{"formula": "YAg2B2C", "sg": "I4/mmm", "xc": "r²SCAN", "formation enthalpy [eV atom⁻¹]": -0.14}
{"formula": "WZrN", "sg": "P3m1", "xc": "GGA-PBE", "formation enthalpy [eV atom⁻¹]": -0.78}